We ran r²SCAN on Na$_3$SnCl$_7$ (No. 8) and found that its optical permittivity ε$_{opt}$ is 2.46.
When Bi$_{24}$V$_2$O$_{41}$ (No. 16) is calculated with r²SCAN, the optical permittivity ε$_{opt}$ is 5.60, the lowest zone-centre optical mode frequency is 21 1/cm, the highest phonon frequency at Γ with the non-analytical term correction is 819 1/cm and the average frequency of the IR-active modes is 48 1/cm.
We ran r²SCANh on Mg$_2$Ga$_2$(CN$_2$)$_5$ (No. 2) and found that its optical permittivity ε$_{opt}$ is 3.18, its lowest zone-centre optical mode frequency is 94 1/cm and its highest phonon frequency at Γ with the non-analytical term correction is 2320 1/cm.
When TiV$_2$O$_7$ (No. 205) is calculated with r²SCAN+U, the optical permittivity ε$_{opt}$ is 4.72, the lowest optical phonon frequency is 67 1/cm, the highest phonon frequency at Γ with the non-analytical term correction is 1051 1/cm, the maximum refractive index n over all polarization directions is 2.17 and the largest principal Born effective charge of Ti is 8.71 e.
When NdTiNbO6 (P3) is calculated with r²SCANh, the optical permittivity ε$_{opt}$ is 4.42, the lowest zone-centre optical mode frequency is 108 1/cm and the highest phonon frequency at Γ with the non-analytical term correction is 791 1/cm.
We ran r²SCAN+U on Cu3Co2AlO6 (P-3m1) and found that its optical permittivity ε$_{opt}$ is 6.74, its lowest zone-centre optical mode frequency is 44 1/cm and its highest phonon frequency at Γ with the non-analytical term correction is 872 1/cm.
When ZrTi$_3$O$_8$ (No. 3) is calculated with r²SCANh, the optical permittivity ε$_{opt}$ is 5.65, the lowest zone-centre optical mode frequency is 123 1/cm and the highest phonon frequency at Γ with the non-analytical term correction is 856 1/cm.
We ran HSE06, on the structure from r²SCAN on Al2VO5 (C2/c) and found that its optical permittivity ε$_{opt}$ is 4.25.
When Fe4WO9 (P-1) is calculated with HSE06, on the structure from r²SCAN+U, the optical permittivity ε$_{opt}$ is 5.99.
When PbLaBi$_3$Nb$_2$O$_{11}$Te (No. 4) is calculated with r²SCAN, the optical permittivity ε$_{opt}$ is 7.69, the lowest zone-centre optical mode frequency is 25 1/cm and the highest phonon frequency at Γ with the non-analytical term correction is 871 1/cm.
We ran HSE06, on the structure from r²SCAN on Gd2O3 (C2/m) and found that its optical permittivity ε$_{opt}$ is 4.06. Experiment gives Gd2O3 (phase not stated) an electronic permittivity of 4.4 (from n squared).
We ran r²SCAN on RbInTe2 (I4/mcm) and found that its optical permittivity ε$_{opt}$ is 6.43.
When Cu$_2$Ti$_3$Nb$_2$O$_{12}$ (No. 5) is calculated with HSE06, the optical permittivity ε$_{opt}$ is 4.87, the lowest zone-centre optical mode frequency is 31 1/cm and the highest phonon frequency at Γ with the non-analytical term correction is 940 1/cm.
When Pb7Sb2F20 (P-1) is calculated with r²SCAN, the optical permittivity ε$_{opt}$ is 3.12.
When Na3Li2Cu3Ti4O12 (C2/m) is calculated with r²SCAN+U, the optical permittivity ε$_{opt}$ is 4.95, the lowest zone-centre optical mode frequency is 72 1/cm, the highest phonon frequency at Γ with the non-analytical term correction is 774 1/cm, the lowest polar phonon frequency is 141 1/cm and the static birefringence is 2.48.
We ran r²SCAN on Pb$_6$ZrTe$_8$ (No. 225) and found that its optical permittivity ε$_{opt}$ is 18.25.
We ran HSEsol on GaAlSb2 (P-4m2) and found that its optical permittivity ε$_{opt}$ is 11.71, its lowest zone-centre optical mode frequency is 64 1/cm and its highest phonon frequency at Γ with the non-analytical term correction is 347 1/cm.
When divanadium pentoxide (No. 85) is calculated with r²SCAN+U, the optical permittivity ε$_{opt}$ is 5.31, the lowest optical phonon frequency is 99 1/cm, the highest phonon frequency at Γ with the non-analytical term correction is 1070 1/cm, the maximum refractive index n over all polarization directions is 2.45 and the largest principal Born effective charge of V is 7.99 e. Experiment gives V2O5 (Pmmn) an electronic permittivity of 4.
We ran r²SCAN on Tb3Cu3Sb4 (I-43d) and found that its optical permittivity ε$_{opt}$ is 22.91, its lowest zone-centre optical mode frequency is 65 1/cm and its highest phonon frequency at Γ with the non-analytical term correction is 205 1/cm.
When La$_2$YTa$_2$NbO$_{12}$ (No. 15) is calculated with HSEsol, the optical permittivity ε$_{opt}$ is 4.21, the lowest zone-centre optical mode frequency is 82 1/cm, the highest phonon frequency at Γ with the non-analytical term correction is 849 1/cm, the static birefringence is 1.85 and the lowest polar phonon frequency is 149 1/cm.
We ran HSE06, on the structure from r²SCAN+U on CaCo$_3$Ti$_4$O$_{12}$ (No. 204) and found that its optical permittivity ε$_{opt}$ is 5.68.
When Hf$_2$TiO$_6$ (No. 15) is calculated with r²SCAN, the optical permittivity ε$_{opt}$ is 4.93, the lowest zone-centre optical mode frequency is 77 1/cm and the highest phonon frequency at Γ with the non-analytical term correction is 830 1/cm.
When Pb$_2$Bi$_2$Ti$_4$O$_{13}$ (No. 44) is calculated with r²SCANh, the optical permittivity ε$_{opt}$ is 6.56, the lowest zone-centre optical mode frequency is -86 1/cm and the highest phonon frequency at Γ with the non-analytical term correction is 864 1/cm.
We ran r²SCAN on carborundum (No. 184) and found that its optical permittivity ε$_{opt}$ is 5.74, its lowest zone-centre optical mode frequency is 223 1/cm, its highest phonon frequency at Γ with the non-analytical term correction is 1025 1/cm and its average frequency of the IR-active modes is 765 1/cm. As measured, SiC (phase not stated) has an electronic permittivity of 6.6.
We ran HSE06 on AgNbO3 (R3c) and found that its optical permittivity ε$_{opt}$ is 5.29, its lowest zone-centre optical mode frequency is 70 1/cm and its highest phonon frequency at Γ with the non-analytical term correction is 919 1/cm.
We ran r²SCAN on dilithium peroxide (No. 189) and found that its optical permittivity ε$_{opt}$ is 2.75, its lowest optical phonon frequency is 106 1/cm, its highest phonon frequency at Γ with the non-analytical term correction is 883 1/cm and its inverse effective dielectric constant (1/ε$_∞$ − 1/ε_0) is 0.245.
When Ga$_4$GeSe$_4$ (No. 82) is calculated with r²SCANh, the optical permittivity ε$_{opt}$ is 7.80, the lowest zone-centre optical mode frequency is 83 1/cm and the highest phonon frequency at Γ with the non-analytical term correction is 300 1/cm.
We ran r²SCAN on Zr2TeO6 (P21/c) and found that its optical permittivity ε$_{opt}$ is 4.98.
We ran r²SCAN on CaMg5Ta2O2N6 (Imm2) and found that its optical permittivity ε$_{opt}$ is 6.72, its lowest zone-centre optical mode frequency is 67 1/cm, its highest phonon frequency at Γ with the non-analytical term correction is 809 1/cm and its average frequency of the IR-active modes is 75 1/cm.
We ran r²SCAN on Sc2O3 (Pna21) and found that its optical permittivity ε$_{opt}$ is 4.19, its lowest zone-centre optical mode frequency is 86 1/cm, its highest phonon frequency at Γ with the non-analytical term correction is 780 1/cm and its average frequency of the IR-active modes is 214 1/cm. In the lab, Sc2O3 (Ia-3) shows an electronic permittivity of 3.96 (square of refractive index).
When BaLaScZrO$_6$ (No. 146) is calculated with r²SCAN, the optical permittivity ε$_{opt}$ is 4.53, the lowest zone-centre optical mode frequency is 75 1/cm, the highest phonon frequency at Γ with the non-analytical term correction is 740 1/cm and the average frequency of the IR-active modes is 127 1/cm.
We ran r²SCAN on Hg$_4$MoO$_5$ (No. 13) and found that its optical permittivity ε$_{opt}$ is 6.69.